- perovskite SrTiO3 supercell of 8 formula units with 1 Ti replaced by In and another 1 by Ta, most stable configuration found, fully relaxed, P1 symmetry, pseudocubic a ≤ b ≤ c, clamped single-domain values at 0 K: DFT-PBEsol (remark: the same calculation in r2SCAN+rVV10 missed its lab check; a very soft mode makes the permittivity uncertain along one axis; functionals give different space groups; the cell is polar, so this may be a frozen ferroelectric's response; omits the quantum motion that keeps real SrTiO3 non-polar) lowest eigenvalue of ε(0) 55.3, second-largest principal static dielectric constant 147, ε_static (largest eigenvalue) 265
- zinc-blende indium(III) arsenide, B dopant on an In site, neutral point defects, number density 1·10²⁰ cm⁻³: r2SCAN + T-matrix and Boltzmann transport (remark: this method missed its lab check; the host's gap nearly or wholly closes in this functional) 300 K lattice thermal conductivity with phonon MFPs boundary-limited to 20 nm 2.60 W m⁻¹ K⁻¹, 300 K lattice thermal conductivity with phonon MFPs boundary-limited to 100 nm 5.11 W m⁻¹ K⁻¹, 300 K lattice thermal conductivity with phonon MFPs boundary-limited to 1000 nm 9.79 W m⁻¹ K⁻¹
- aqueous Si–Si oxidation with HO2⁻ as the oxidant at the SiF2-Si edge unit of a Si(100) cluster model (ten-atom Si cage, dangling bonds saturated with hydrogen), extra explicit H2O: 3, etchant: 1 mol/L, reaction type: multistep oxidation: ωB97M-V/C-PCM//B3LYP-D4 (remark: this method missed its lab check; rough, as its top isn't a saddle) Gibbs free energy barrier at 25 °C (largest rise from the reactants or any preceding minimum) 28.0 kJ/mol, log10 k (Eyring, per bond, k in s⁻¹, 25 °C, 1 M etchant) 7.9
- amorphous MoO3 with 4.1 OH per nm² (a model of molybdenum's native oxide), reaction MoCl5 → MoCl4* + Cl* at a full inhibitor layer of butanethiol (bound by BuSH + OH* → C4H9S* + H2O; 4.1 per nm²), 1.46 nm² cell, gas at 10 Pa: transition-state theory on HSE06-D3(BJ)//r2SCAN+rVV10 (remark: not checked against measurements; a product has no bond to the surface, and might desorb; a surface atom is drawn up, over an unknown barrier; includes a rearrangement of the surface; its electronic state is in doubt; may be too low, as electrons probably enter the slab's coarsely sampled conduction band; no saddle was found; one patch of a glass that a learned potential made; other bonds change too; the product can fall back, so it assumes a further step that takes 1 s; the products lie above the transition state; with estimated vibrations) log10 of the net rate per site in s⁻¹ at 250 °C, ignoring competing reactions -13.2, log10 of the net rate per site in s⁻¹ at 400 °C, ignoring competing reactions -13.3, log10 of the net rate per site in s⁻¹ at 550 °C, ignoring competing reactions -13.3
- wurtzite AlN with 8.33% In on the cation sublattice, (0001) growth plane, +3% biaxial strain, one quasi-random Al44In4N48 simulation cell, free of domain walls: DFT (LDA) (remark: not checked against measurements) e33 2.19 C/m2, e31 -0.50 C/m2, e15 -0.19 C/m2, effective thin-film piezoelectric coefficient e31,f -1.36 C/m2
- SiO2(101) surface in the α-cristobalite phase with a silanol number of 4.9 OH/nm² (single silanols), etch step (*O)3Sn(OH) + HCl(g) → (*O)3SnCl + H2O(g) (HCl replacing OH; Sn in place of the reacting Si atom), 1.63 nm² supercell: r2SCAN+rVV10 (remark: the saddle covers only a later part of the step) dipole change Δμ per cell along the outward surface normal (TS minus starting surface) 0.13 e Å
- isolated system of one neutral nitrogen atom and one neutral iron atom, lowest of the calculated electronic states: scalar-relativistic r2SCAN highest occupied molecular orbital energy at a separation of 0.9 Å -3.67 eV, highest occupied molecular orbital energy at a separation of 1 Å -3.94 eV, highest occupied molecular orbital energy at a separation of 1.1 Å -3.91 eV, highest occupied molecular orbital energy at a separation of 1.2 Å -3.92 eV, highest occupied molecular orbital energy at a separation of 1.3 Å -4.45 eV, highest occupied molecular orbital energy at a separation of 1.4 Å -4.69 eV
- process SiH2Cl2(g) + e⁻ → SiH2Cl(g) + Cl⁺(g) + 2e⁻: CCSD(T)//ωB97X-D3(BJ) (remark: not checked against measurements) thermodynamic threshold (T = 0 K) 17.61 eV
- monoclinic zirconium oxide, Cr dopant on a Zr site, minimum-energy configuration at every charge state: DFT-r2SCAN (remark: not checked against measurements) (-2/-1) double acceptor level above the valence band 3.97 eV, pressure dependence of the (-1/-2) level above E_V, d(E_T − E_V)/dP 35 meV/GPa, shift per unit pressure of the (-1/-2) trap depth measured from the conduction band edge, E_C − E_T -34 meV/GPa
- Zn_Mo point defect in suspended monolayer 2H-MoSe2: dielectric-dependent range-separated hybrid r2SCAN (remark: such values missed their lab check) (0/+1) donor level above the valence band 0.39 eV, (0/+1) donor level below the conduction band 2.05 eV, CTL (+1/0) w.r.t. vacuum -5.60 eV, (-1/0) acceptor level above the valence band 1.15 eV, (-1/0) acceptor level below the conduction band 1.29 eV, CTL (0/-1) w.r.t. vacuum -4.84 eV
- CH3CHCH* → CH2CHCH* + H* on the Si-terminated tetragonal WSi2(112) surface: r2SCAN+rVV10//rev-vdW-DF2 (remark: not checked against measurements) ΔE_rxn (species adsorbed separately) -0.56 eV
- [MoO3(C3H4O3)]2− in water, distorted trigonal bipyramidal, singlet, ligand bound by 1 alcohol O and 1 carboxyl O; ligand, in any protonation state: L-lactate: ωB97M-V/SMD//B3LYP-D4 with no outer waters E_HOMO -9.454 eV, E(LUMO) (may correspond to a diffuse state) 1.000 eV, implicit solvation energy -831.3 kJ/mol, dipole moment in the center-of-mass frame 6.80 D
- uncovered β-Si3N4(0001), reaction Hf(NEtMe)4 → Hf(NEtMe)3* + NEtMe* (dissociative adsorption), surface cell area 1.50 nm²: transition-state theory on r2SCAN+rVV10 (remark: this method missed its lab check on barriers) log10[k(100 °C)/s⁻¹], starting from the adsorbed state -1.9, log10[k(200 °C)/s⁻¹], starting from the adsorbed state 1.2, log10[k(300 °C)/s⁻¹], starting from the adsorbed state 3.3, log10[k(400 °C)/s⁻¹], starting from the adsorbed state 4.7
- reaction 3 RhCp(CO)2(g) + 4 SiH3CH3(g) → Rh3Si4(s) + 19/5 CpH(g) + 6 CO(g) + 81/10 H2(g): r2SCAN+rVV10//rev-vdW-DF2 (remark: this method missed its lab check, putting depositions too far uphill) reaction energy from total electronic energies 2.87 eV, reaction free energy at 200 °C with each gas at 1 bar -4.19 eV, reaction free energy at 300 °C with each gas at 1 bar -5.46 eV, reaction free energy at 400 °C with each gas at 1 bar -6.73 eV
- interstitial hydrogen in amorphous indium gallium zinc oxide (In:Ga:Zn = 5:1:6), q = -1, hydroxyl site: O coordinated by Zn (1.99 Å), Zn (2.05 Å), next O 2.54 Å away from H: DFT-r2SCAN (remark: a learned potential made the glass; this method's wavenumbers just missed their lab check) harmonic O-H stretching frequency 3574 cm⁻¹, O–H bond length 0.969 Å, Bader charge on H 0.49 e
- an O vacancy with added NH near the interface of amorphous HfO2 on amorphous InGa3Zn2O8, 0.7 Å into the amorphous InGa3Zn2O8 from interface 1: DFT-HSE06 (remark: one site in one model; the passivant doesn't stay bonded at the defect) M_tot (spin) for charge state +4 2 μ_B, largest atomic Hirshfeld spin population, on N, charge state +4 1.04 μ_B
- dimolybdenum nitride (#141), Ta interstitial migration: DFT-r2SCAN (remark: not checked against measurements; the host's order may not be its lowest; the perfect host can distort, which makes this less sure; the whole cell distorts, so it may depend on the cell's size; a lower, rearranged form of the interstitial may be missing) true interstitial energy above the ground-state configuration on a host lattice site 0.88 eV
- hydrogenated amorphous silicon carbide (SiC:H) with 42% H (modelled as Si40C44H60), one CH4 molecule, at one cell's lowest site, centred 2.2 Å from the nearest atom of the undisturbed glass, closest contact H to H 1.89 Å, at rest: r2SCAN+rVV10 (remark: the glass is a bond-switching model) highest harmonic normal-mode frequency of the gas species with the glass network fixed 3170 cm⁻¹, 2nd highest harmonic eigenfrequency of the guest with the glass immobilised 3150 cm⁻¹, rigid-host harmonic frequency ω of guest mode 3 (in descending order of frequency) 3130 cm⁻¹, rigid-host harmonic frequency ω of guest mode 4 (in descending order of frequency) 3020 cm⁻¹, rigid-host harmonic frequency ω of guest mode 5 (in descending order of frequency) 1540 cm⁻¹, rigid-host harmonic frequency ω of guest mode 6 (in descending order of frequency) 1540 cm⁻¹
- TaRhSi (#62), relaxed using the r2SCAN functional, b the shortest axis and c the longest: DFT-r2SCAN resistivity–mean free path product for transport along a, constant-λ approximation 61.6 ×10⁻¹⁶ Ω m², (ρ₀λ)_b, constant mean free path 43.0 ×10⁻¹⁶ Ω m², c-axis ρ₀λ figure of merit in the constant-mean-free-path approximation 57.4 ×10⁻¹⁶ Ω m², resistivity × mean free path (constant MFP, based on direction-averaged conductivity) 52.7 ×10⁻¹⁶ Ω m²
- Hf3As2 (Pnma), r2SCAN structure, axes b < c < a: r2SCAN + Boltzmann transport with a constant relaxation time (remark: this method missed its lab check on Hall coefficients for a constant mean free path) normal Hall coefficient at 295 K (low field along a, negative for n-type conduction) -8.77 ×10⁻¹⁰ m³/C, ordinary Hall coefficient for B ∥ b and ω_cτ ≪ 1 at 295 K (R_H < 0 for electrons) -30.7 ×10⁻¹⁰ m³/C, low-field ordinary R_H (295 K, H ∥ c) 0.748 ×10⁻¹⁰ m³/C, ordinary ⟨R_H⟩ (295 K, B → 0, orientation average) -12.9 ×10⁻¹⁰ m³/C
- amorphous In-Ga-Zn-O (In:Ga:Zn = 4:2:3), Zn atom (bonded to 5 O; 2.59 Å from the defect) at an O vacancy holding one H (charge -1; as H on metal; the missing O was bonded to 3 In and 1 Zn; nearest metals In at 1.9 Å, In at 2.2 Å, In at 2.2 Å, In at 2.4 Å and Zn at 2.9 Å): DFT-r2SCAN (remark: such values missed their lab check; a learned potential made the glass; it may ionize in a larger cell; metals trap two of the electrons, and in HSE06 such forms are almost never as stable as charge +1) ⁶⁷Zn C_Q 14.1 MHz, electric field gradient asymmetry parameter 0.68
- amorphous In-Ga-Zn-O (In:Ga:Zn = 1:3:6), O atom (bonded to 2 Ga and 1 Zn; 2.97 Å from the defect) at an O vacancy (charge 0; the missing O was bonded to 1 Ga and 3 Zn; nearest metals Zn at 2.1 Å, Zn at 2.1 Å, Zn at 2.5 Å, Ga at 2.6 Å and Ga at 3.1 Å): LAK on r2SCAN geometries (remark: such values missed their lab check; a learned potential made the glass) ¹⁷O quadrupole coupling constant (C_Q) 3.94 MHz
- dimer-reconstructed Si(100)-(2×1) surface with each dimer atom capped by one H, etch step (*Si)2(*SiH)SiF + H2O(g) → (*Si)2SiF(OH) + *SiH2 (H2O breaking the Si-Si dimer bond), surface unit cell of 1.18 nm²: ωB97M-V//r2SCAN+rVV10 (remark: r2SCAN+rVV10 missed its lab check on barriers) E(TS) − E(adsorbed state) 1.16 eV, ΔE_TS (relative to the separated reactants) 0.86 eV, reverse activation energy 2.09 eV, highest overall barrier between any state and a later state on the energy profile 1.16 eV
- the aqueous reaction CH3C(O)OOH + GeH4 → CH3COOH + GeH3(OH), undissociated molecules at 1 mol/L in pure water, no explicit solvent: ωB97M-V/C-PCM//B3LYP-D4 (remark: checked against only a few measurements) Δ_rG(25 °C) -349.6 kJ/mol